DFT results

We ran HSE06+D3 on AgH4MoNO4 (space group I-4) and found that its calculated density is 3.165 g/cm3, its mean nearest-neighbour distance is 1.492 angstrom, its cell parameter along the c axis is 5.978 angstrom and its mean distance between the O site and its first-shell neighbors is 1.764 angstrom.
When HgNaSbS4 (space group I-4, #82) is calculated with r²SCAN, the calculated density is 3.810 g/cm3, the mean nearest-neighbour distance is 2.441 angstrom, the lattice constant a is 6.544 angstrom, the cell parameter along the c axis is 9.639 angstrom and the average distance from the Sb site to its 4 nearest neighbors is 2.351 angstrom.
When Cu2PtMg (space group P4/mmm, #123) is calculated with r²SCAN, the calculated density is 10.62 g/cm3, the mean nearest-neighbour distance is 2.664 angstrom, the lattice constant a is 3.768 angstrom, the cell parameter along the c axis is 3.816 angstrom and the average distance from the Pt site to its 12 nearest neighbors is 2.676 angstrom.
When GaAl2As3 (space group P63mc) is calculated with r²SCAN, the calculated density is 4.220 g/cm3, the mean nearest-neighbour distance is 2.455 angstrom, the lattice constant a is 4.002 angstrom, the cell parameter along the c axis is 19.77 angstrom and the average distance from the As site to its 4 nearest neighbors is 2.458 angstrom.
When CrGa2N3 (space group C2/m, #12) is calculated with GGA-PBEsol, the calculated density is 7.037 g/cm3, the mean nearest-neighbour distance is 2.081 angstrom, the lattice constant a is 13.04 angstrom, the b lattice parameter is 2.968 angstrom, the cell parameter along the c axis is 2.920 angstrom and the β (conventional cell) is 102.9 deg.
We ran r²SCAN on Au2CuZn (space group P4/mmm) and found that its calculated density is 14.44 g/cm3, its mean nearest-neighbour distance is 2.686 angstrom, its lattice constant a is 3.081 angstrom, its cell parameter along the c axis is 6.334 angstrom and its average distance from the Cu site to its 12 nearest neighbors is 2.813 angstrom.
When LiAg4I5 (space group R-3m, #166) is calculated with r²SCAN, the calculated density is 6.242 g/cm3, the mean nearest-neighbour distance is 3.051 angstrom, the lattice constant a is 4.326 angstrom, the cell parameter along the c axis is 52.84 angstrom and the average distance from the Ag site to its 6 nearest neighbors is 3.063 angstrom.
We ran HSE on Ba2AsTaO6 (space group Fm-3m, #225) and found that its calculated density is 7.347 g/cm3, its mean nearest-neighbour distance is 2.192 angstrom, its lattice constant a is 8.274 angstrom and its average distance from the As site to its 6 nearest neighbors is 2.149 angstrom.
When CaTa2O6 (space group C2/m) is calculated with GGA-PBEsol, the calculated density is 6.697 g/cm3, the mean nearest-neighbour distance is 1.929 angstrom, the b lattice parameter is 3.817 angstrom, the cell parameter along the c axis is 7.236 angstrom, the β (conventional cell) is 116.3 deg and the average distance from the Ta site to its 5 nearest neighbors is 1.974 angstrom.
We ran GGA-PBEsol on HgCdBeTe3 (space group P3m1, #156) and found that its calculated density is 6.477 g/cm3, its mean nearest-neighbour distance is 2.620 angstrom, its lattice constant a is 4.384 angstrom, its cell parameter along the c axis is 10.86 angstrom and its mean distance between the Te site and its first-shell neighbors is 2.678 angstrom.
We ran r²SCAN on Zn2Hg2SSe2Te (space group Pmm2) and found that its calculated density is 6.681 g/cm3, its mean nearest-neighbour distance is 2.500 angstrom, its lattice constant a is 4.191 angstrom, its b lattice parameter is 8.382 angstrom, its cell parameter along the c axis is 6.011 angstrom and its average distance between Hg and its 4 nearest neighbours is 2.677 angstrom.
When In4SbN3 (space group P-43m, #215) is calculated with GGA-PBEsol, the calculated density is 6.674 g/cm3, the mean nearest-neighbour distance is 2.292 angstrom, the lattice constant a is 5.372 angstrom, the average distance between Sb and its 4 nearest neighbours is 2.630 angstrom and the average distance between N and its 4 nearest neighbours is 2.243 angstrom.
When pyrite-type ZnO2 (biaxially strained by -0.5% in the (110) plane) is calculated with r²SCAN, the calculated density is 5.622 g/cm3, the mean nearest-neighbour distance is 1.683 angstrom, the shortest O–neighbor distance in the first coordination shell is 1.480 angstrom, the first-shell O bond distance (max.) is 1.480 angstrom and the out-of-plane strain normal to (110) is 0.451 %. As measured, unstrained ZnO2 (cubic, Pa-3) has a density of 5.6 g/cm³ (X-ray density, Z = 4).
We ran r²SCAN on Sr3BiO (space group Pm-3m) and found that its calculated density is 5.835 g/cm3, its mean nearest-neighbour distance is 2.804 angstrom, its lattice constant a is 5.178 angstrom and its average distance from the Bi site to its 12 nearest neighbors is 3.661 angstrom.
When Ge4Se3Te (space group Cmmm, #65) is calculated with r²SCAN, the calculated density is 5.840 g/cm3, the mean nearest-neighbour distance is 2.826 angstrom, the lattice constant a is 8.068 angstrom, the b lattice parameter is 11.43 angstrom, the cell parameter along the c axis is 4.040 angstrom and the average distance from the Ge site to its 6 nearest neighbors is 2.856 angstrom.
When Ti3Al5 (space group Cmmm) is calculated with r²SCAN, the calculated density is 3.647 g/cm3, the mean nearest-neighbour distance is 2.763 angstrom, the lattice constant a is 7.923 angstrom, the b lattice parameter is 8.221 angstrom, the cell parameter along the c axis is 3.894 angstrom and the average distance from the Ti site to its 12 nearest neighbors is 2.821 angstrom.